Simulation summary

HSE06 on r2SCAN+rVV10 geometries gives P42/nmc-phase ZrO2 whose cation sites are 12.5% Ga and whose O sites are 3.12% vacant, the vacancies compensating the dopant (film constrained in plane to the (001) net of the polar phase, biaxially strained by 0%, own lowest-energy orientation, alloy modeled by one Zr28Ga4O62 SQS) (remark: the same calculation in r2SCAN+rVV10 missed its lab check; the polar phase is strongly distorted; the tetragonal cell is distorted, and is tetragonal only on average) an energy relative to the polar orthorhombic Pca2_1 film of -15.4 meV per formula unit.
r2SCAN meta-GGA gives tetragonal (P42/nmc) ZrO2 with Er on 6.25% of the cation sites and compensating vacancies on 1.56% of the O sites (clamped to the polar phase's (001) plane at -2% biaxial strain, in its own lowest orientation, one quasi-random Zr30Er2O63 cell) (remark: the same calculation in r2SCAN+rVV10 missed its lab check) an energy relative to the polar orthorhombic Pca2_1 film of -6.0 meV per formula unit.
DFT-LDA predicts that polar orthorhombic (Pca21) ZrO2 with La on 6.25% of the cation sites and compensating vacancies on 1.56% of the O sites (clamped to the polar phase's (001) plane at -2% biaxial strain, in its own lowest orientation, one quasi-random Zr30La2O63 cell) (remark: not checked against measurements) has an energy relative to the polar orthorhombic Pca2_1 film of -23.5 meV per formula unit.
r2SCAN+rVV10 predicts that tetragonal Hf0.5Zr0.5O2 (P42/nmc) whose O sites are 3.12% vacant, uncompensated (film constrained in plane to the (001) net of the polar phase, biaxially strained by -2%, own lowest-energy orientation, alloy modeled by one Hf16Zr16O62 SQS) (remark: this method missed its lab check) has an energy relative to the polar orthorhombic Pca2_1 film of 33.2 meV per formula unit.
r2SCAN+rVV10 gives Hf0.5Zr0.5O2:Lu (Pca2₁, 6.25% cation-site substitution, 1.56% of O sites vacant for charge balance) (film constrained in plane to the (001) net of the polar phase, biaxially strained by 0%, own lowest-energy orientation, alloy modeled by one Hf15Zr15Lu2O63 SQS) (remark: not checked against measurements) an energy relative to the polar orthorhombic Pca2_1 film of 0.0 meV per formula unit.
r2SCAN+rVV10 predicts that HfO2:Gd (Pca2₁, 6.25% cation-site substitution, 1.56% of O sites vacant for charge balance) (film constrained in plane to the (001) net of the polar phase, biaxially strained by -3%, own lowest-energy orientation, alloy modeled by one Hf30Gd2O63 SQS) (remark: not checked against measurements) has an energy relative to the polar orthorhombic Pca2_1 film of -63.1 meV per formula unit.
GGA-PBEsol predicts that P21/c Hf0.5Zr0.5O2 with 12.5% of the cations replaced by Ti (film constrained in plane to the (111) net of the polar phase, biaxially strained by -2%, own lowest-energy orientation, alloy modeled by one Hf14Zr14Ti4O64 SQS) (remark: not checked against measurements; the monoclinic phase is strongly distorted) has an energy relative to the polar orthorhombic Pca2_1 film of -13.1 meV per formula unit.
HSE06 on r2SCAN+rVV10 geometries predicts that P42/nmc-phase HfO2 whose cation sites are 12.5% Sc and whose O sites are 3.12% vacant, the vacancies compensating the dopant (film constrained in plane to the (001) net of the polar phase, biaxially strained by +2%, own lowest-energy orientation, alloy modeled by one Hf28Sc4O62 SQS) (remark: the same calculation in r2SCAN+rVV10 missed its lab check; the tetragonal cell is distorted, and is tetragonal only on average) has an energy relative to the polar orthorhombic Pca2_1 film of 9.8 meV per formula unit.
r2SCAN meta-GGA gives Hf0.5Zr0.5O2:Er (6.25 cat%) in the monoclinic P21/c phase with compensating V_O on 1.56% of sites (film constrained in plane to the (111) net of the polar phase, biaxially strained by +2%, own lowest-energy orientation, alloy modeled by one Hf15Zr15Er2O63 SQS) (remark: not checked against measurements) an energy relative to the polar orthorhombic Pca2_1 film of -5.7 meV per formula unit.
GGA-PBEsol predicts that antipolar orthorhombic Pbca HfO2 with a titanium cation fraction of 6.25% (film constrained in plane to the (111) net of the polar phase, biaxially strained by -2%, own lowest-energy orientation, alloy modeled by one Hf30Ti2O64 SQS) (remark: not checked against measurements) has an energy relative to the polar orthorhombic Pca2_1 film of -23.5 meV per formula unit.
r2SCAN+rVV10 predicts that ZrO2:Ba (Pca2₁, 6.25% cation-site substitution, 3.12% of O sites vacant for charge balance) (film constrained in plane to the (001) net of the polar phase, biaxially strained by -2%, own lowest-energy orientation, alloy modeled by one Zr30Ba2O62 SQS) (remark: not checked against measurements) has an energy relative to the polar orthorhombic Pca2_1 film of -21.9 meV per formula unit.
DFT-LDA predicts that o-ZrO2 (Pca2₁, polar) with 1.56% of O sites vacant and uncompensated (in-plane lattice fixed to that of the (111)-oriented polar phase under 0% biaxial strain, own lowest-energy orientation, Zr32O63 supercell) (remark: not checked against measurements) has an energy relative to the polar orthorhombic Pca2_1 film of 0.0 meV per formula unit.